Calculated properties

tetragonal In (101) grown on orthorhombic BaI2 (001), lattice match 3 was studied in r2SCAN+rVV10, where its minimum distance across the interface d_min equals 3.21 Å and its interfacial dipole energy equals 0.177 eV.

cubic Ni3Si (111) grown on hexagonal BN (0001) was studied in r2SCAN+rVV10, where its minimum distance across the interface d_min equals 2.22 Å and its interfacial dipole energy equals 1.91 eV.

Within r2SCAN+rVV10, orthorhombic Cu3Al (001) grown on tetragonal ZnSiAs2 (110) is found to have a minimum distance across the interface d_min of 2.26 Å and an interfacial dipole energy of 0.202 eV.

hexagonal LaZn5 (11-21) grown on hexagonal AlN (10-10) was studied in r2SCAN+rVV10, where its minimum distance across the interface d_min equals 1.99 Å and its interfacial dipole energy equals -0.268 eV.

orthorhombic TiSi (210) grown on orthorhombic AlGaN2 (010) [wurtzite (10-10)] was studied in r2SCAN+rVV10, where its minimum distance across the interface d_min equals 1.83 Å and its interfacial dipole energy equals 0.101 eV.

Within r2SCAN+rVV10, hexagonal Ti (10-11) grown on trigonal MgO2H2 (0001) is found to have a minimum distance across the interface d_min of 2.10 Å and an interfacial dipole energy of 3.85 eV.

Within r2SCAN+rVV10, hexagonal Sr (10-10) grown on cubic SrF2 (111) is found to have a minimum distance across the interface d_min of 2.42 Å and an interfacial dipole energy of 1.15 eV.

cubic MgAg (110) grown on cubic PbF2 (110) was studied in r2SCAN+rVV10, where its minimum distance across the interface d_min equals 1.92 Å and its interfacial dipole energy equals 1.03 eV.

hexagonal Pt2B (0001) grown on cubic Si (111) was studied in r2SCAN+rVV10, where its minimum distance across the interface d_min equals 2.37 Å and its interfacial dipole energy equals 0.301 eV.

hexagonal TaSi2 (10-10) grown on cubic CdF2 (110) was studied in r2SCAN+rVV10, where its minimum distance across the interface d_min equals 2.07 Å and its interfacial dipole energy equals -0.203 eV.

I4/mcm Ta2Ni(101) on F-43m BN(110) was studied in r2SCAN+rVV10, where its minimum distance across the interface d_min equals 2.04 Å and its interfacial dipole energy equals -0.756 eV.

Within r2SCAN+rVV10, SiO2 (100) (P4_12_12) grown on trigonal BeF2 (10-10) is found to have a minimum distance across the interface d_min of 1.51 Å.

Within r2SCAN+rVV10, rhombohedral Ni3C (10-14) grown on cubic ZnS (110) is found to have a minimum distance across the interface d_min of 2.12 Å and an interfacial dipole energy of -0.667 eV.

Within r2SCAN+rVV10, cubic ZrMo2 (110) grown on cubic CdF2 (110) is found to have a minimum distance across the interface d_min of 2.05 Å and an interfacial dipole energy of 0.142 eV.

Within r2SCAN+rVV10, Fd-3m C(110) on F-43m BN(110) is found to have a minimum distance across the interface d_min of 1.53 Å.

Within r2SCAN+rVV10, Pm-3m PaIr3(100) on P4/nmm LaOBr(001) is found to have a minimum distance across the interface d_min of 2.66 Å and an interfacial dipole energy of 0.341 eV.